Simulation summary

the aqueous cleavage of the Ge-Ge bond of Ge(OH)3-GeH3 (a cluster model of germanium) by F⁻, 3 further explicit waters, etchant at 1 mol/L, associative path by ωB97M-V/C-PCM//B3LYP-D4 (remark: this method missed its lab check; in ωB97M-V/SMD it lies below a neighboring minimum, so is no barrier from that side) => Gibbs free energy of the first transition state (Ge-F bond formation) relative to the separated reactants at 25 °C 23.2 kJ mol⁻¹
O vacancy with 2 La in place of Hf and Zr beside it near the interface of orthorhombic Hf0.5Zr0.5O2(100) on amorphous SiO2, 0.3 Å beyond interface 1, inside orthorhombic Hf0.5Zr0.5O2 by HSE06 (remark: one site in one model; this method missed its lab check) => thermodynamic transition level (0/-2) with respect to the valence band maximum of orthorhombic Hf0.5Zr0.5O2 4.84 eV
bixbyite In2O3 in Ia-3, interstitial Mo by r²SCAN with HSE06 band edges (remark: a lower state may be missing; less sure for a partly filled d or f shell; an unsure finite-size correction; the host's gap may be too narrow) => (+5/+4) defect level above the top of the valence band 1.06 eV, (+5/+4) defect level below the bottom of the conduction band 1.54 eV, (+4/+3) defect level above the top of the valence band 1.43 eV, (+4/+3) defect level below the bottom of the conduction band 1.17 eV
4H-SiC in P63mc, interstitial Ru, in the lowest form on its migration path by r2SCAN (remark: a rival form or path lies close; not checked against measurements) => lowest eigenvalue of the elastic dipole tensor in charge state 0 (positive for lattice expansion) 24.6 eV, P2 (q = 0), elastic dipole tensor eigenvalue with P1 ≤ P2 ≤ P3 (positive for expansion) 25.5 eV, P1 in the 0 charge state (elastic dipole principal values ordered P1 ≥ P2 ≥ P3, positive for dilatation of the crystal) 32.2 eV
(321) twin boundary in MoSi2 with the C11b structure by RPBE (remark: not checked against measurements) => W_sep 2.77 J/m2
La3Pd5Si in Imma, r2SCAN structure, axes a < c < b by PBEsol => average carrier speed at the Fermi level 3.02 ×10⁵ m/s
InGaZnO4 in P2/m, Al on Ga's site next to interstitial H, Ga and Zn ordered in rows, charge +1, C1 but nearly Cs symmetry by HSE06 at r²SCAN's lattice => H-O bond distance at the defect site 0.965 Å, H···O distance from the defect H atom to the nearest acceptor it points toward 2.116 Å, mean separation of the defect's aluminum atom from 3 neighbouring oxygen atoms 1.820 Å
gas-phase ion-pair formation e⁻ + Ta(SiMe3)F4 → Ta(SiMe3)F3⁺ + F⁻ + e⁻ by r²SCAN-D4//ωB97X-D3(BJ) (remark: not checked against measurements) => thermodynamic threshold energy at 0 K 9.42 eV
a-Al2O3/a-InGa3Zn2O8 stack, O atom (bonded to 1 Al at 1.75 Å, 1 Ga at 1.85 Å and 1 Zn at 1.97 Å; 3.9 Å from the defect's centre; 0.2 Å into the amorphous InGa3Zn2O8 from the interface) at an O vacancy with added 2 H (charge +2; 0.9 Å into the amorphous InGa3Zn2O8 from the interface) in a stack by PBEsol ΔSCF on HSE06 geometries (remark: atoms' shifts narrowly missed their lab check; one small model of the interface; includes a wider rearrangement of the stack) => change in the same atom's O 1s binding energy on introducing the defect 0.03 eV, initial-state part of the defect-induced O 1s BE shift (same atom, with vs. without the defect) 0.04 eV, final-state term of ΔEB(O 1s) relative to the same atom in the defect-free model -0.01 eV
H-capped silicon (100)-(2×1) surface, one H on each atom of the dimers, reaction AcOH → C2H4O2* (in which the surface's Si-Si bond parts; AcOH = acetic acid), 1.18 nm² slab cell, gas phase at 10 Pa by transition-state theory on ωB97M-V//r²SCAN+rVV10 (remark: r2SCAN+rVV10 missed its lab check on sticking probabilities; with estimated vibrations) => log10 of the net turnover frequency in s⁻¹ at 150 °C, neglecting competing reactions -15.3, log10 of the net turnover frequency in s⁻¹ at 250 °C, neglecting competing reactions -12.3, log10 of the net turnover frequency in s⁻¹ at 350 °C, neglecting competing reactions -10.3, log10 of the net turnover frequency in s⁻¹ at 450 °C, neglecting competing reactions -8.8
isolated Au atom on pristine W2N(001) (tetragonal, prototype β-Mo2N), unreacted adsorbed state by RPBE (remark: the same calculation in r2SCAN+rVV10 missed its lab check; the surface is metastable, as it has a lower form) => energy required to remove the adatom from the surface to vacuum as a free atom 3.11 eV
non-crystalline In–Ga–Zn oxide with [In]:[Ga]:[Zn] = 1:3:6, Zn atom (neighbours O at 1.95, 2.02, 2.13 and 2.32 Å; H at 1.62 Å; nearest metal Ga at 2.76 Å; 1.62 Å from the defect) at an O vacancy holding one H (charge -1; as H on metal; the missing O was bonded to 2 Ga and 1 Zn; nearest metals Ga at 1.8 Å, Zn at 2.0 Å, Ga at 2.4 Å, Zn at 2.5 Å and Zn at 3.1 Å) by r2SCAN (remark: not checked against measurements; a learned potential made the glass; it may ionize in a larger cell; metals trap two of the electrons, and in HSE06 such forms are almost never as stable as charge +1; without the cell's charged background, about 0.2 eV higher per unit of positive charge; with the core hole its sign may differ) => initial-state chemical shift of the Zn 1s binding energy from its mean in the defect-free film 0.30 eV, initial-state Zn 1s core-level binding energy shift relative to the same atom in the defect-free structure 0.20 eV
β-Si3N4(0001) with 6.0 NH2 and 6.0 NH per nm², reaction N-H* + N-SiH2Cl* → (N)2SiH2* + HCl (later ligand exchange; following N-H* + SiH2Cl2 → N-SiH2Cl* + HCl; the grafted Si is bonded to one NH of the surface), 1.50 nm² cell by ωB97M-V//r²SCAN+rVV10 (remark: not checked against measurements; may be largely strain; other bonds change too) => reaction energy including product desorption 1.86 eV, reaction energy with products still adsorbed 0.92 eV, product desorption energy 0.94 eV
dissociative attachment process e + MoO2FCl → Cl⁻ + MoO2F in the gas phase by ωB97M-V//ωB97X-D3(BJ) (remark: not checked against measurements) => thermodynamic threshold energy at 0 K 0.57 eV
H abstraction from adsorbed SiH3OC(CH3)(CHC(CH3)(O)), giving SiH2OC(CH3)(CHC(CH3)(O))* + H*, on Ni(111) by r²SCAN+rVV10//rev-vdW-DF2 (remark: the same calculation in rev-vdW-DF2 missed its lab check; a lower, chelated state may have been missed; it probably has a faster way to split; no saddle was found on the path; further bonds break past the saddle) => activation energy along the proposed path, from the adsorbed reactant 0.01 eV
α-quartz silica, iron at an interstitial site, charge +2, spin 2, about C1 symmetry, nucleus: Fe with 5 O at 2.00 to 2.31 Å, part of the defect and with the most spin by r²SCAN on HSE06 geometries (remark: transition-metal guests' couplings missed their lab check; the orbital term is left out, and may be large) => A_iso(⁵⁷Fe) -13.0 MHz, ⁵⁷Fe dipolar hyperfine parameter A_dip (A∥ = A_iso + 2A_dip) 5.31 MHz
amorphous Al2O3 with 7.2 OH per nm², (tert-butyl)phosphine adsorbed, 1.11 nm² cell by transition-state theory on rev-vdW-DF2//r²SCAN+rVV10 (remark: not checked against measurements; one patch of a glass that a learned potential made; the slab has a lower form) => Arrhenius activation energy for molecular desorption (250 °C) 0.73 eV, lg(k_des/s⁻¹), molecular desorption, T = 150 °C 8.4, lg(k_des/s⁻¹), molecular desorption, T = 250 °C 10.1, lg(k_des/s⁻¹), molecular desorption, T = 350 °C 11.2, lg(k_des/s⁻¹), molecular desorption, T = 450 °C 12.0
m-hafnium oxide, manganese substitutional on hafnium, spin state with total moment 3 μB for defect charge 0 and 4 μB for defect charge -1 by r2SCAN (remark: from an extrapolated curve; such barriers missed their lab check, and real ones can be far lower) => height of the crossing point above the initial-state minimum in the configuration coordinate diagram, electron capture at q = 0 0.60 eV
prereaction complex for the ligand exchange IrCl3(g) + Si2H6(g) → IrHCl2(g) + SiH3SiH2Cl(g), 2S+1 = 3 by PBE0-D3(BJ)//ωB97X-D3(BJ) (remark: not checked against measurements; strong spin-orbit coupling is left out) => enthalpy change from the free reactants at 298 K -138.6 kJ mol⁻¹
third intermediate in the aqueous cleavage of the Si-N bond of Si(NH2)2F-NHSiH3 (a cluster model of silicon nitride) by NH2OH (by its O), 3 further explicit waters, etchant at 1 mol/L, associative path; at this point: adduct by B3LYP-D4/C-PCM => Si–N distance to the leaving group 1.732 Å, Si–O bond distance (new bond) 1.680 Å, bond angle between the newly attached and departing groups 120 °
an extra F atom in amorphous WSi2, in one cell, at the highest saddle of the easiest endless path, with nearby atoms Si 1.70, W 2.15, Si 2.49 Å away, without zero-point energy by PBEsol on rescaled r²SCAN geometries (remark: not checked against measurements; a most stable site has a host atom moved to another place, and a lower one may have been missed; an unconverged hop may be higher; for H in metallic glasses such barriers are mostly above the measured ones; a learned potential made the glass) => diffusion barrier 2.33 eV
Pt4 cluster on Mo(110), unreacted adsorbed state by r²SCAN+rVV10 (remark: this method missed its lab check) => energy of the heaped or upright form less the flat-lying form 2.24 eV
gas-phase dissociation ZnMe(hmds) → ZnMe + hmds, hmds: bis(trimethylsilyl)amido by r²SCAN-D4//ωB97X-D3(BJ) (remark: not checked against measurements) => bond dissociation energy D_0 3.87 eV
gaseous Ta(NtBu)Br, name: bromo(tert-butylimido)tantalum by PBE0-D3(BJ)//ωB97X-D3(BJ) (remark: not checked against measurements) => vertical electron detachment energy of the anion 1.81 eV
heavily titanium-doped β-Ga2O3 (C2/m) with dopants occupying 8.33% of the gallium sites (3.2×10²¹ atoms/cm³), ordered array of neutral impurities, 6 nearest-neighbor O, pure host's r2SCAN lattice, spin-orbit coupling neglected by TASK on r²SCAN geometries (remark: not checked against measurements; one dopant per cell can't show mixed charge states) => number of mobile carriers per dopant in the bands of the host 0.00
the aqueous cleavage of the Si-N bond of SiF3-NH2 (a cluster model of silicon nitride) by F⁻, 3 further explicit waters, etchant at 1 mol/L, associative path by LC-ωPBE-D3(BJ)/SMD//B3LYP-D4 (remark: this method missed its lab check) => Gibbs free energy change from the separated reactants to the product complex at 25 °C -53.3 kJ mol⁻¹
Ru(C2H5)(CO)* fragmentation step giving Ru(C2H5)* + CO* on an Ru(0001) slab by optB88-vdW//rev-vdW-DF2 (remark: the same calculation in rev-vdW-DF2 missed its lab check) => energy barrier for the surface reaction from the adsorbed initial state 0.26 eV
gaseous MoMe5, name: pentamethylmolybdenum by ωB97M-V//ωB97X-D3(BJ) => ΔE_relax (cation, neutral geometry → rearranged cation geometry) -0.77 eV, E(anion//anion) − E(anion//neutral) -0.79 eV
atomic N adsorbed on chlorinated rutile TiO2(110), with 2.6 terminal Cl and 2.6 bridging Cl per nm², coverage 0.87 per nm², reacted: NCl (with Cl from the surface, on Ti) by ωB97M-V//r²SCAN+rVV10 (remark: not checked against measurements; depends on the slab's thickness; other products may be lower) => reactive adsorption energy relative to the gas-phase molecule (negative = exothermic) -1.69 eV
the gas-phase reaction PtBr2 → PtBr + Br by CCSD(T)//PBE0-D3(BJ) (remark: not checked against measurements; spin-orbit coupling is treated only roughly; the program warned about an electronic state) => reaction enthalpy for bond cleavage at 298 K 284.2 kJ mol⁻¹
gas-phase reaction V(NtBu)(NMe2)3 → V(NtBu)H(NMe2)2 + MeN=CH2 by ωB97M-V//PBE0-D3(BJ) (remark: not checked against measurements) => enthalpy change of the reaction at 298 K 166.2 kJ mol⁻¹, Gibbs free energy of reaction at 298 K and 1 bar 111 kJ mol⁻¹, Gibbs free energy of reaction at 500 K and 1 bar 71 kJ mol⁻¹, Gibbs free energy of reaction at 700 K and 1 bar 33 kJ mol⁻¹
hydrogen-free silicon oxycarbide glass with 9 atomic percent carbon (simulated as Si42C10O64), one HCl molecule, energetically preferred site in one glass model, centered 2.96 Å from the nearest atom of the unperturbed network, closest approach H–O at 1.70 Å by PBE0-D3(BJ) on r²SCAN+rVV10 geometries (remark: not checked against measurements; the glass is a bond-switching model; for the intact gas, which may also react with the glass) => solution energy (relative to the free gas, negative if bound) -0.54 eV